First-principles data

the reaction NiCpN* → Ni(Cp)* + N* on Al-terminated NiAl(100); rev-vdW-DF2; breaking Ni-N bond distance at the TS: 2.13 Å; rigid-slab imaginary frequency at the first-order saddle point, given as a positive number: 48 cm-1; net charge on the adsorbate at the saddle point (Bader partitioning): -4.38 e; ZPE correction to the forward barrier: -0.03 eV
the reaction Ni(Me-amd)2* → Ni(Me-amd)* + Me-amd* on Ni/Si-terminated NiSi(111) precovered with 1.3 Me-amd per nm², 1.54 nm² cell, Me-amd: N,N'-dimethylacetamidinate; rev-vdW-DF2 (remark: the surface itself rearranges); breaking Ni-N bond distance at the TS: 3.14 Å; rigid-slab imaginary frequency at the first-order saddle point, given as a positive number: 52 cm-1; net charge on the adsorbate at the saddle point (Bader partitioning): -1.57 e; ZPE correction to the forward barrier: -0.03 eV